DFT results

With r²SCAN, we obtain for Al2InP2Sb (space group P3m1) a mean atomic volume of 24.8 A^3/atom. With PBEsol, we obtain for MoTiSi (space group Fmmm) (on the lattice of ZrMoSi) a calculated bandgap of 0.00 eV. With PBEsol, we obtain for In2NiPd (space group P4/mmm) a lowest zone-centre optic mode frequency (negative when imaginary) of 102.0 1/cm, a ρph(300 K) in the ab plane of 9.919 μΩ·cm, a c-axis resistivity due to electron-phonon scattering at 300 K of 11.26 μΩ·cm, an electron-phonon coupling constant λ of 0.434 and an electron mean free path λ (300 K) of 11.06 nm. With MACE-MPA-0 (machine-learned potential), we obtain for ordered Cd0.75Zn0.25S0.75Se0.25 (space group Pm) a bulk modulus of 50 GPa.